r²SCAN+rVV10 gives the band of the Si-H stretch of SiH3 bonded to Si (3 modes per cell) at the reacting site after the step SiH2(g) + H* → SiH3* (at a surface Si atom at a step's edge; with very narrow terraces) on H-covered 4H-SiC(000-1) with bilayer steps (2.6 nm² cell) (remark: the product may have lower forms) a harmonic vibrational frequency of the band's lowest mode of 2177 cm⁻¹, an upper end of the band's harmonic frequency range of 2198 cm⁻¹, a vibrational wavenumber (harmonic, probing field normal to the surface) of 2180 cm⁻¹ and a harmonic vibrational wavenumber for polarisation in the surface plane of 2190 cm⁻¹.
transition-state theory on optB88-vdW//r²SCAN+rVV10 gives bis(ethylcyclopentadienyl)ruthenium adsorbed on a full inhibitor layer of butanethiol (bound by BuSH → C4H9S* + ½ H2; 5.7 per nm²) on bare ruthenium(0001) (slab cell with a surface area of 1.57 nm²) (remark: not checked against measurements; with estimated vibrations) a log10 of the first-order rate constant for molecular desorption in s⁻¹ at 150 °C of 10.7, a log10 of the first-order rate constant for molecular desorption in s⁻¹ at 250 °C of 12.1 and a log10 of the first-order rate constant for molecular desorption in s⁻¹ at 350 °C of 13.1.
r²SCAN-D4/SMD//B3LYP-D4 with no outer waters gives the aqueous conversion of [Ga(HCO3)(OH)(H2O)4]⁺ (octahedral, singlet, ligand bound by 1 O, protonated at O) to [Ga(CO3)(H2O)4]⁺ (octahedral, singlet, ligand bound by 2 O) (balanced by liquid water; ligand, in any protonation state: carbonate) (remark: not checked against measurements) a standard free energy change ΔG° at 25 °C of 16.9 kJ mol⁻¹.
RPBE//rev-vdW-DF2 predicts that the surface reaction C2H4_ads → CH2CH_ads + H_ads on RhAl(110), Al/Rh termination has a reaction barrier measured from the adsorbed reactant of 0.86 eV and an energy of the activated complex relative to the reactant in the gas phase of 0.40 eV.
r²SCAN+rVV10//rev-vdW-DF2 gives the reaction HCOOH* → CHOH* + O* on W(110) (remark: the same calculation in rev-vdW-DF2 missed its lab check) a reaction barrier measured from the adsorbed reactant of 0.35 eV and an energy of the activated complex relative to the reactant in the gas phase of -1.77 eV.
HSE06 (partly with r²SCAN force constants) + T-matrix and Boltzmann transport gives Ag on Mg's site in MgO [Fm-3m] (charge -1, no free-carrier scattering, 1e20 defects/cm³) (remark: the same calculation in r2SCAN missed its lab check on dopants that give free carriers; the defect's scattering is probably a little low) a relative decrease in lattice thermal conductivity κL at 300 K of 26 % and an excess thermal resistivity at 300 K of 6.5 m K/kW.
LAK on r²SCAN geometries predicts that an In atom (neighbours O at 2.04, 2.06 and 2.10 Å; H at 1.75 Å; nearest metal Zn at 2.97 Å; 1.75 Å from the defect) at interstitial H (charge -1; as H on metal; nearest metals In at 1.7 Å, In at 1.9 Å, In at 2.7 Å, In at 2.8 Å and In at 3.4 Å) in a-InZnO (In:Zn = 1:1) (remark: such values missed their lab check, which had only other elements; a learned potential made the glass; usually not the lowest form at this charge) has a ¹¹⁵In quadrupolar coupling constant C_Q of 147 MHz and an electric field gradient asymmetry parameter of 0.33.
PBEsol predicts that NaCl-type GaN with 12.5% Mg and 12.5% Hf substitution on the cation sublattice (zero pressure, one Ga36Mg6Hf6N48 SQS) (remark: the same calculation in r2SCAN+rVV10 missed its lab check) has an energy relative to the wurtzite phase of 468.4 meV per formula unit.
CCSD(T)//ωB97X-D3(BJ) predicts that gaseous IrO (name: iridium monoxide) (remark: not checked against measurements; includes a large, rough spin-orbit shift; a ground state's spin is unsure) has a vertical first electron affinity of 2.18 eV and an EA_adiab of 2.19 eV.
ωB97X-D3(BJ) predicts that gaseous SF2⁺ (doublet, cation of: sulfur difluoride) has a distance between the central S atom and a coordinating F atom of 1.508 angstrom and a fluorine–sulfur–fluorine angle of 102 deg.
CCSD(T)//ωB97X-D3(BJ) predicts that the gas-phase dissociative ionization e⁻ + SiMe3I → SiMe2I + CH3⁺ + 2 e⁻ (remark: not checked against measurements) has a 0 K thermochemical threshold energy of 13.68 eV.
r2SCAN predicts that the recoil ejection of SiF from the surface of Cl-passivated Si(100)-2×1 (one Cl on every dimer atom) after Cl-to-F exchange at an areal density of 5.1 nm⁻² (SiF recoiling as a unit along the outward normal, bound to the surface by 3 Si–Si bonds, its Si initially 1.93 Å below the uppermost atom, 1.18 nm² supercell at 0 K) has a mean length of its Si-Si bonds to the surface (before the kick) of 2.37 Å, a Si-F bond length within the group (before the kick) of 1.61 Å and a Σq_Bader of the group before the kick of -0.03 e.
B2GP-PLYP-D3(BJ)//ωB97X-D3(BJ) predicts that gaseous SiCl(NMe2)3 (name: chlorotris(dimethylamino)silane) (remark: not checked against measurements) has an IP_vert of 8.33 eV and an adiabatic ionization energy of 7.48 eV.
PW6B95-D3(BJ)//ωB97X-D3(BJ) gives the gas-phase reaction HfCpCl3 + cyclo[NHSiH2NHSiH2] → Hf(cyclo[NSiH2NHSiH2])CpCl2 + HCl (second reactant: a molecular model of a silazane ring of two Si; surface modeled: silicon nitride) (remark: not checked against measurements; a structure keeps a stray imaginary mode) an enthalpy change from reactants to products at 298 K of 55.6 kJ mol⁻¹.
ωB97M-V//ωB97X-D3(BJ) gives the gas-phase dissociative electron attachment e⁻ + Sn(SiMe3)Cl3 → SnCl3⁻ + SiMe3 (remark: not checked against measurements) a 0 K thermochemical threshold energy of -0.90 eV.
ωB97M-V//ωB97X-D3(BJ) predicts that gaseous Ru(NH2)⁺ (quintet, cation of: amidoruthenium) (remark: the singlet is spin-contaminated, so the true gap may differ much) has an Eel(S = 0) − Eel(S = 2) of 0.37 eV.
transition-state theory on optB88-vdW//r²SCAN+rVV10 gives MoO2Br2 adsorbed on a full inhibitor layer of (dimethylamino)trimethylsilane (bound by SiMe3(NMe2) → SiC5H14N* + ½ H2; 2.0 per nm²), less one molecule per cell, on bare Mo(110) (1.54 nm² cell) (remark: not checked against measurements; with estimated vibrations) an Arrhenius desorption activation energy of the intact molecule at 400 °C of 5.23 eV, a log10 of the first-order rate constant for molecular desorption in s⁻¹ at 250 °C of -32.3, a log10 of the first-order rate constant for molecular desorption in s⁻¹ at 400 °C of -21.0 and a log10 of the first-order rate constant for molecular desorption in s⁻¹ at 550 °C of -13.9.
r²SCAN+rVV10 gives HfCp(NMe2)3 adsorbed on Si0.5Ge0.5(100)-(2×1), with one H on each dimer atom (0.82 intact molecules per nm²) (remark: one random arrangement of the alloy) a d_min(Hf_ads···H_surf), nonbonded of 3.37 angstrom, a largest Δd(Hf-C) on adsorption of -0.028 angstrom and a largest Δd(Hf-N) on adsorption of 0.017 angstrom.
rev-vdW-DF2//r²SCAN+rVV10 gives the etch reaction AlF3(s) + PMe3(g) → AlF3(PMe3)(g) of AlF3 in its bulk form [R-3c] (remark: only r2SCAN+rVV10 has a lab check's verdict) an overall ΔE per removed atom of 1.33 eV.
ωB97M-V//ωB97X-D3(BJ) gives the gas-phase dissociation BMe(NMe2)2⁺ → B(NMe2)2⁺ + CH3 (remark: not checked against measurements) a 0 K dissociation energy of 1.65 eV.
r²SCAN+rVV10 predicts that 1T-ZrS2 monolayer, free-standing, with adjacent upper-face and lower-face S vacancies at minimum separation and one In atom (adatom at its binding site) (remark: the spin state depends on the k-mesh) has an atomic moment of indium by Hirshfeld analysis of 0.14 μ_B and a total magnetic moment of 3 μ_B.
r²SCAN+rVV10 predicts that the etch step (*N)2(*NH)Si(OH) + HF(g) + H2O(g) → (*N)2SiF(OH)···*NH2 + H2O(g) (HF adding across the Si-N back bond (to *NH), with H2O as the proton's relay) on β-Si3N4(0001) surface with 6.0 NH2 groups and 6.0 NH groups per nm² (1.50 nm² slab model) (remark: not checked against measurements; a better way to the gas may need less) has an E_des of the gaseous product of 0.74 eV.
r²SCAN+rVV10 gives P42/nmc tetragonal Hf0.5Zr0.5O2 containing 6.25% aluminum and 6.25% tantalum on the metal sites (coherent with the (001) plane of the polar phase at -2% biaxial strain, in its own most stable orientation, one SQS supercell (Hf14Zr14Al2Ta2O64)) (remark: not checked against measurements; the tetragonal cell is distorted, and is tetragonal only on average) a mean high-frequency relative permittivity of 4.81.
PBEsol predicts that the coincidence interface of Mo(110) with N-terminated TiN(111) (14:13 lattice match, 0.8° rotation, strains of 0.2% and -2.7% in TiN) (remark: not checked against measurements; an idealized interface) has a work of separation on the Mo side of the interface, with the Mo interfacial layer left behind of 5.98 J m-2.